Computed values

| formula | system | theory | remark | result |
|---|---|---|---|---|
| (0001) face of beta-Si₃N₄ bearing 6.0 NH₂ and 6.0 NH species per square nanometre | surface N atom (bonded to 2 H and Si, and to Al of the adsorbate; donating 2 H bonds to N; level with the adsorbate-free surface's top heavy atom) beside intact adsorbed AlMeCl2, coverage 0.67 per nm² | r2SCAN on r2SCAN+rVV10 geometries | - | Bader charge of N (ground state) -1.76 e; Bader charge of N (with the core hole, counting its charge) -1.52 e |
| wurtzite GaN | Sn_{Ga}-Nᵢ, charge 0 | DFT (r2SCAN) | - | Bader charge of N (one atom 2.9 Å from the defect's centre) -1.60 e; Bader charge of Ga (one atom 3.0 Å from the defect's centre) 1.62 e; Bader charge of Ga (one atom 3.1 Å from the defect's centre) 1.60 e; Bader charge of N (one atom 3.1 Å from the defect's centre) -1.60 e; Bader charge of N (one atom 3.2 Å from the defect's centre) -1.60 e; Bader charge of N (one atom 3.4 Å from the defect's centre) -1.61 e |
| SiO₂ (amorphous, dried, strained and exposed Si, free OH: 1.4/nm²) | N atom (in C6H18MoN3; bonded to 2 C and Mo; one of 3 alike) of reacted Mo(NMe2)4 (split into C6H18MoN3 (on O) and C2H6N (on Si)), coverage 0.69 per nm² | r2SCAN on r2SCAN+rVV10 geometries | one small patch, and a learned potential made the glass; the surface is metastable, as it has a lower form; other products may be lower | Bader charge of N (ground state) -1.15 e; Bader charge of N (with the core hole, counting its charge) -1.15 e; adsorbate's gain of Bader electrons with the core hole (which overstates the charge transfer) 0.17; range of the initial-state N 1s shifts over the like atoms (highest less lowest) 0.36 eV |
| clean AlN(101̄0) slab | N atom (bonded to 2 C and Si, and to Al of the surface; one of 2 alike) of intact adsorbed SiMe2(NMe2)2, coverage 1.08 per nm² | r2SCAN on r2SCAN+rVV10 geometries | at best metastable, as a reacted form is lower | Bader charge of N (ground state) -1.57 e; Bader charge of N (with the core hole, counting its charge) -1.36 e; adsorbate's gain of Bader electrons with the core hole (which overstates the charge transfer) 0.15 |
| pristine Ir(111) | N atom (bonded to N and O) of intact adsorbed N2O, coverage 0.98 per nm² | r2SCAN on r2SCAN+rVV10 geometries | at best metastable, as a reacted form is lower | Bader charge of N (ground state) 0.21 e; Bader charge of N (with the core hole, counting its charge) -0.31 e; adsorbate's gain of Bader electrons with the core hole (which overstates the charge transfer) 0.89 |